First-principles data

- Zr$_2$HfO$_6$ (space group C2): DFT (PBE) (remark: doubtful) volume 25 Å³/atom
- ZnCdS$_2$ (space group Cm), +0.5% uniaxial deformation along [001]: DFT (LDA) volume 21 Å³/atom
- PbSi$_7$ (space group Pm): PET-OMat-S (machine-learned potential) volume 23 Å³/atom
- L10 PtNi (space group P4/mmm), alternating spin-up and spin-down (100) planes: DFT (PBEsol) volume 13 Å³/atom
- MoWSi$_4$ (space group C2/m): PET-MAD-S 1.6 (machine-learned potential) volume 13 Å³/atom
- Cu$_4$Nb$_2$TiTa (space group P4mm), pressure: 8 GPa: SevenNet-l3i5 (machine-learned potential) volume 14 Å³/atom
- Sn$_2$SSe (space group Pmn2$_1$), under biaxial strain of +1% in the (010) plane: DFT (LDA) volume 25 Å³/atom
- YSiGeNbS8 (space group I-4m2): DFT (LDA) volume 21 Å³/atom